Relaxed structures from a DFT study of ZrCl4 adsorbed on bare tetragonal SrTiO3(001), TiO2-ended

They can include metastable forms and reference structures, such as a clean host or a free molecule. Learned potentials proposed many of the starting structures, and made any amorphous part.

A slab (Cl4O64Sr16Ti24Zr), relaxed in r2SCAN+rVV10 with the first 40 atoms held:
109
Lattice="11.0046 0 0 0 11.0046 0 0 0 29" pbc="T T F"
O 1.368 1.44 5.019
O 4.113 1.425 5.011
O 6.871 1.44 5.019
O 9.615 1.425 5.011
O 1.376 4.192 5.007
O 4.133 4.176 5
O 6.878 4.192 5.007
O 9.636 4.176 5
O 1.368 6.943 5.019
O 4.113 6.928 5.011
O 6.871 6.943 5.019
O 9.615 6.928 5.011
O 1.376 9.694 5.007
O 4.133 9.679 5
O 6.878 9.694 5.007
O 9.636 9.679 5
Ti 2.747 2.672 5.094
Ti 8.249 2.672 5.094
Ti 5.495 5.42 5.092
Ti 10.997 5.42 5.092
Ti 2.747 8.175 5.094
Ti 8.249 8.175 5.094
Ti 5.495 10.922 5.092
Ti 10.997 10.922 5.092
Sr -0.001 2.709 6.84
Sr 5.502 2.709 6.84
Sr 2.739 5.46 6.839
Sr 8.241 5.46 6.839
Sr -0.001 8.211 6.84
Sr 5.502 8.211 6.84
Sr 2.739 10.963 6.839
Sr 8.241 10.963 6.839
O 5.492 0.015 6.94
O 10.994 0.015 6.94
O 2.755 2.787 6.94
O 8.258 2.787 6.94
O 5.492 5.518 6.94
O 10.994 5.518 6.94
O 2.755 8.29 6.94
O 8.258 8.29 6.94
O 1.447 1.303 8.896
O 6.96 1.312 8.891
O 4.201 1.475 8.885
O 9.731 1.488 8.897
Ti 2.745 2.689 8.945
Ti 8.257 2.691 8.946
O 1.272 4.071 8.901
O 6.798 4.071 8.895
O 4.037 4.235 8.912
O 9.542 4.256 8.918
Ti 5.492 5.446 8.945
Ti 10.991 5.441 8.868
O 1.466 6.815 8.888
O 6.977 6.822 8.889
O 4.21 7.005 8.897
O 9.729 7.009 8.875
Ti 2.755 8.196 8.868
Ti 8.249 8.193 8.869
O 1.271 9.558 8.883
O 6.79 9.55 8.906
O 4.019 9.732 8.919
O 9.529 9.754 8.918
Ti 5.488 10.94 8.946
Ti 10.991 10.949 8.868
O 5.497 0.003 10.85
Sr 5.502 2.725 10.751
O 8.265 2.747 10.848
O 2.729 2.753 10.848
O 5.506 5.54 10.846
Sr 11.002 8.236 10.82
Sr 2.797 0.035 10.932
Sr 8.195 0.026 10.926
Sr -0.001 2.727 10.877
Sr 2.799 5.43 10.926
Sr 8.185 5.42 10.934
O 11.002 5.561 10.853
Sr 5.5 8.238 10.88
O 8.286 8.245 10.856
O 2.702 8.263 10.857
O 0.008 10.982 10.86
O 9.62 1.352 12.74
O 9.633 4.135 12.728
O 1.375 4.156 12.726
Ti 0.015 5.542 12.663
O 4.097 6.873 12.738
O 6.883 6.891 12.741
Ti 8.308 8.213 12.667
Ti 2.683 8.255 12.667
O 4.117 9.622 12.731
O 6.897 9.64 12.736
Ti 10.983 10.925 12.67
O 1.367 1.373 12.751
O 4.221 1.505 12.773
O 6.75 1.497 12.769
O 4.255 4.027 12.763
O 6.771 4.018 12.769
O 1.358 6.893 12.787
O 9.618 6.874 12.791
O 1.381 9.639 12.791
O 9.638 9.62 12.773
Ti 2.585 2.724 12.864
Ti 8.414 2.747 12.863
Ti 5.481 5.658 12.864
Ti 5.511 10.832 12.863
Zr 5.501 2.759 13.929
Cl 5.486 0.342 15.199
Cl 7.918 2.749 15.201
Cl 3.083 2.783 15.201
Cl 5.512 5.176 15.203
